{"formula": "monoclinic LaO4Sr", "sg": "Cm", "xc": "r²SCAN", "bulk modulus B0 [GPa]": 67}
{"formula": "cubic Be2Nb", "sg": "Fd-3m", "xc": "r²SCAN", "bulk modulus B0 [GPa]": 159}
{"formula": "rhombohedral AgS3Sb", "sg": "R-3", "xc": "r²SCAN+rVV10", "bulk modulus B0 [GPa]": 46}
{"formula": "LaZr2Pt2", "sg": "I4/mmm", "xc": "r²SCAN", "bulk modulus B0 [GPa]": 117}
{"formula": "tetragonal Nb7Ru", "sg": "I4/mmm", "xc": "r²SCAN", "bulk modulus B0 [GPa]": 194}
{"formula": "orthorhombic K2O4SiZn", "sg": "Pca21", "xc": "r²SCAN", "bulk modulus B0 [GPa]": 70}
{"formula": "monoclinic Mn9Nb2Y", "sg": "C2/m", "xc": "r²SCAN", "bulk modulus B0 [GPa]": 82}
{"formula": "TaNbV2Ni2", "sg": "Amm2", "xc": "r²SCAN", "bulk modulus B0 [GPa]": 216}